Compound, Space group, Case, Functional, Result, expt.
LaH₃ (lanthanum(III) hydride), #225, uniaxially strained by -0.5% along [110], GGA-PBE, density 5.459 g/cm³; mean distance to the nearest neighbour 2.410 Å; shortest distance from La to its first shell of neighbours 2.411 Å; longest distance from La to its first shell of neighbours 2.412 Å; mean transverse strain 0.211 %, "unstrained LaH3 (face-centred cubic, Fm-3m): density 5.36 g/cm³"
GeTi5C5Sn, Cm, -, GGA-PBEsol, density 5.823 g/cm³; mean distance to the nearest neighbour 2.093 Å; lattice constant a 5.621 Å; lattice constant b 9.634 Å; lattice constant c 5.495 Å; β of the conventional cell 109.9 °, -
CdZn₂O₃, #156, -, LDA, density 6.343 g/cm³; mean distance to the nearest neighbour 1.971 Å; lattice constant a 3.265 Å; lattice constant c 8.256 Å; mean distance from the Cd site to its 4 nearest neighbours 2.144 Å, -
stannite CCdTS, -, -, GGA-PBEsol, density 4.866 g/cm³; mean distance to the nearest neighbour 2.334 Å; lattice constant a 5.537 Å; lattice constant c 10.83 Å; mean distance from the S site to its 4 nearest neighbours 2.385 Å, "density 4.766 g/cm³ (tetragonal, X-ray density), a = 5.586 Å (298 K)"
InY2AlN4, P3m1, P3m1 order with 20% unlike pairs, GGA-PBEsol, density 5.080 g/cm³; mean distance to the nearest neighbour 2.089 Å; lattice constant a 3.557 Å; lattice constant c 22.41 Å, -
TiSi₃O₈, #12, -, r²SCAN, density 4.269 g/cm³; mean distance to the nearest neighbour 1.786 Å; lattice constant a 8.535 Å; lattice constant b 5.524 Å; lattice constant c 4.293 Å; β of the conventional cell 90.89 °, -
rocksalt lanthanum mononitride, -, -, GGA-PBE, density 6.795 g/cm³; mean distance to the nearest neighbour 2.653 Å; lattice constant a 5.307 Å; mean distance from the La site to its 6 nearest neighbours 2.653 Å, "density 6.73 g/cm³, a = 5.295 Å (NaCl type)"
β-quartz germanium oxide, -, -, GGA-PBE, density 3.435 g/cm³; mean distance to the nearest neighbour 1.752 Å; lattice constant a 5.427 Å; lattice constant c 5.948 Å; mean distance from the Ge site to its 4 nearest neighbours 1.752 Å, GeO2 (amorphous): density 3.64 g/cm³